Simulation summary

Task: estimate the HSE06 result for a germanium atom occupying an aluminum lattice site next to a magnesium atom occupying an aluminum lattice site in alpha-aluminium oxide (R-3c) (remark: some electrons of Ge_Al–Mg_Al(-3) may be the host's own).
Answer: net spin moment at charge -3 1 μB

Q: What does r2SCAN give for the (110) surface of Heusler Ni2MnGe (Fm-3m) (ending in Ni2MnGe over Ni2MnGe)?
A: The E_vac − EF is 4.5 eV.

Task: estimate the r2SCAN with HSE06 band edges result for a gallium atom occupying a beryllium lattice site in zinc-blende beryllium selenide (at the chemical potential limit most favorable to the defect) (remark: further charges may be stable).
Answer: formation energy E_f of the defect with charge +1 for a Fermi level at the top of the valence band -1.01 eV and formation energy E_f of the defect with charge -1 for a Fermi level at the top of the valence band 5.30 eV

Q: What does r2SCAN with HSE06 band edges give for a platinum atom occupying a silicon lattice site in α-quartz silicon dioxide (at the chemical potential limit most favorable to the defect)?
A: The formation energy E_f of the defect with charge +2 for a Fermi level at the top of the valence band is 2.80 eV, the formation energy E_f of the defect with charge +1 for a Fermi level at the top of the valence band is 2.92 eV, the formation energy E_f of the defect with charge 0 for a Fermi level at the top of the valence band is 4.61 eV, the formation energy E_f of the defect with charge -1 for a Fermi level at the top of the valence band is 8.31 eV, the formation energy E_f of the defect with charge -2 for a Fermi level at the top of the valence band is 13.82 eV and the formation energy E_f of the defect with charge -3 for a Fermi level at the top of the valence band is 21.52 eV.

Q: What does r2SCAN+rVV10 give for a dilute La impurity in ordered InSb0.25As0.75 (P-43m) (remark: it replaces In)?
A: The dissolution enthalpy under solute-saturated conditions is 1.77 eV and the solute relaxation volume is 9.2 Å³ per solute atom.

Q: What does HSE06 give for a zirconium vacancy in monoclinic zirconium oxide (remark: the host may rearrange around v_Zr(-1); v_Zr can rearrange into a lower defect)?
A: The metastable ε(2−/−) − Ev is 2.06 eV and the metastable Ec − ε(2−/−) is 3.15 eV.

Q: What does HSE06 give for an aluminum atom occupying a hafnium lattice site next to an oxygen vacancy in ordered Hf0.5Zr0.5O2 (Pc) (ordered alloy phase)?
A: The net spin moment at charge +2 is 1 μB, the net spin moment at charge +1 is 0 μB, the net spin moment at charge 0 is 1 μB, the net spin moment at charge -1 is 0 μB and the net spin moment at charge -3 is 0 μB.

Q: What does r2SCAN with HSE06 band edges give for a cadmium atom occupying a silver lattice site in triclinic silver dimolybdate (site multiplicity 2, Wyckoff letter i, coordinates 0.23, 0.73, 0.54) (remark: further charges may be stable)?
A: The zero-phonon line for hole capture in charge state 0 is 2.42 eV, the Franck–Condon relaxation energy on hole trapping by the 0 charge state is 0.54 eV, the mean phonon energy Eph for capture of a hole by the 0 charge state is 71 meV, the classical energy barrier for hole capture by multiphonon emission at charge 0 is 1.63 eV, the emission peak energy for radiative hole capture in charge state 0 is 1.88 eV and the PL band width W(300 K) for hole capture by the 0 state is 0.49 eV.